rev-vdW-DF2 run on trimethylchlorosilane adsorbed on clean TiN(100), molecular adsorbate, areal density 0.86 nm⁻² (remark: the same calculation in r2SCAN+rVV10 missed its lab check; at best metastable, as a reacted form is lower in r2SCAN+rVV10) finished: adsorption energy E_ads (negative = exothermic) = -0.58 eV
r²SCAN run on one H atom captured by and sitting in an O vacancy of amorphous InGaZnO₄, one H–Zn bond (1.66 Å) and one H–In bond (2.03 Å), first O neighbour of H at 2.49 Å, defect in the -1 charge state (remark: a learned potential made the glass; this method's wavenumbers just missed their lab check) finished: largest harmonic wavenumber of the hydrogen vibrations = 1487 cm-1, Q_B(H) = -0.49 e